First-principles data

When niobium-site hafnium (Hf$_{\mathrm{Nb}}$) (14-fold site) in TiNb$_{2}$Mo$_{4}$ (Cm) (1 out of 8) is calculated with GGA-PBEsol, the density of states within about 0.4 eV of the Fermi level is 0.846 states/eV per atom.
We ran GGA-PBEsol on a neutral Cr vacancy in AuCrS2 (R-3m) (32-atom cell) (remark: doubtful: the moment doesn't fit the electron count, so bands are partly filled on this k-mesh) and found that its net spin moment of the cell is 4.947 μB and its largest spin moment on one atom is 2.773 μB.
We ran BLYP on a neutral Ge-on-Zr antisite in ZrTiGe2 (Pmma) (32-atom cell) and found that its density of states within about 0.4 eV of the Fermi level is 0.586 states/eV per atom.
We ran r²SCAN on ordered InP$_{0.4}$As$_{0.2}$Sb$_{0.4}$ (R3m) and found that its lattice constant a is 4.388 Å, its lattice constant c is 53.91 Å, its density is 5.289 g/cm³, its mean distance to the nearest neighbour is 2.636 Å and its shortest distance between two atoms is 2.555 Å.
We ran EAM (force field) on the (11$\bar{2}$0) surface plane of AlCu (P$\bar{6}$m2) (9.8 Å thick layer) and found that its surface energy is 1.4 J/m².
We ran HSE06@PBE on the (010) surface of SnSi3 (Fmm2) (19.3 Å film, hydrogen-capped) and found that its theoretical band gap is 0.9 eV.
We ran PBE+SOC on the (001) surface of rock-salt LaAs (Fm-3m) (9.3 Å film) and found that its ionization energy is 3.7 eV.
When TiSn$_{3}$Se$_{8}$ (P2/m) is calculated with PBE+D3(BJ), the formation energy is -0.5 eV per atom.
When the (001) surface of K2MgH2F2 (I4/mmm) (13.3 Å film) is calculated with GGA-PBEsol, the distance between the film's outermost nuclei is 10.68 Å and the shortest distance between two atoms is 1.995 Å.
We ran HSE06@PBE on the (0 1 0) surface plane of AlB$_{3}$N$_{3}$P (Cm) (4.2 Å thick layer) and found that its ionization energy is 5.9 eV.
When cadmium-site silver (Ag$_{\mathrm{Cd}}$) (next to 2 Se and 2 Te) in ordered CdS$_{0.25}$Te$_{0.5}$Se$_{0.25}$ (Pmm2) (25% Ag substitution) is calculated with revPBE, the theoretical widest gap near the Fermi level is 0.285 eV and the theoretical gap between filled and empty levels is 0.000 eV.
We ran HSEsol on Cl substituting for O (site 2 of 2) in a sheet of MoO2Br2 (25% Cl) and found that its theoretical gap between filled and empty levels is 1.000 eV, its net spin moment of the cell is 1 μB and its largest spin moment on one atom is 0.764 μB.